First-principles data

According to r2SCAN+rVV10, the reaction N-H* + Mo(NtBu)2(NMe2)2 → N-Mo(NtBu)2(NMe2)* + HNMe2 (first ligand exchange) on β-Si₃N₄(0001) substrate with reactive-site densities of 6.0 NH₂/nm² and 6.0 NH/nm² (surface supercell of 1.50 nm²) has a length of the new Mo-N bond in the product of 1.97 Å.